TaSiC2 (P63mc, No. 186) by GGA-PBEsol -> unit cell dimension a 3.190 Å, c-axis lattice parameter 11.05 Å, calculated density 7.948 g/cm^3, nearest-neighbor distance averaged over all atoms 1.956 Å, shortest nearest-neighbor distance 1.924 Å
InScYN3 (I4mm, No. 107) by r2SCAN meta-GGA -> unit cell dimension a 3.328 Å, c-axis lattice parameter 14.06 Å